Calculated properties

At the rev-vdW-DF2 level, solid Ni(C7H14NS2)2 (C7H14NS2 has SMILES CCCN(CCC)C(=S)[S-]) (molecular crystal, space group P-1, 2 formula units per primitive cell, an ordered model of a disordered crystal) (remark: this method missed its lab check on differences between like compounds; probably too high, as the crystal has no thermal expansion or disorder; a very soft mode may overstate the entropy and pressure) shows a sublimation entropy at 298 K and 1 bar of 292 J/(mol K).

At the rev-vdW-DF2 level, the conversion 2 ZrCl$_{4}$ (solid) → Zr$_{2}$Cl$_{8}$ (gas) (chain structure, space group P2/c, 2 formula units per primitive cell) (remark: this method missed its lab check on differences between like compounds; probably too high, as the crystal has no thermal expansion or disorder) shows a sublimation entropy at 298 K and 1 bar of 257 J/(mol K).

At the rev-vdW-DF2 level, solid Zr(C5H4Me)2Cl2 (molecular crystal, space group Pnma, 4 formula units per primitive cell, hypothetical packing copied from the Hf analogue) (remark: this method missed its lab check on differences between like compounds; probably too high, as the crystal has no thermal expansion or disorder) shows a sublimation entropy at 298 K and 1 bar of 220 J/(mol K).

At the rev-vdW-DF2 level, solid Ti(C5H5)Cl3 (molecular crystal, space group P21/m, 2 formula units per primitive cell) (remark: this method missed its lab check on differences between like compounds; probably too high, as the crystal has no thermal expansion or disorder; a very soft mode may overstate the entropy and pressure) shows a sublimation entropy at 298 K and 1 bar of 176 J/(mol K).

At the rev-vdW-DF2 level, solid In(hfac)(Me)2 (molecular crystal, space group I41/a, 8 formula units per primitive cell, an ordered model of a disordered crystal) (remark: this method missed its lab check on differences between like compounds; probably too high, as the crystal has no thermal expansion or disorder; the volume may be wrong, to judge by measurements; a free molecule has an imaginary mode) shows a sublimation entropy at 298 K and 1 bar of 250 J/(mol K).

According to rev-vdW-DF2, solid In(acac)(Me)2 (molecular crystal, space group P-1, 2 formula units per primitive cell) (remark: this method missed its lab check on differences between like compounds; probably too high, as the crystal has no thermal expansion or disorder) has a sublimation entropy at 298 K and 1 bar of 222 J/(mol K).

According to rev-vdW-DF2, the sublimation 2 BeCl2(s) → Be2Cl4(g) (chain structure, space group Ibam, 2 formula units per primitive cell) (remark: this method missed its lab check on differences between like compounds; probably too high, as the crystal has no thermal expansion or disorder) has a sublimation entropy at 298 K and 1 bar of 209 J/(mol K).

At the rev-vdW-DF2 level, SbCl$_{5}$ (solid) (molecular crystal, space group C2221) (remark: this method missed its lab check on differences between like compounds; probably too high, as the crystal has no thermal expansion or disorder) shows a sublimation entropy at 298 K and 1 bar of 147 J/(mol K).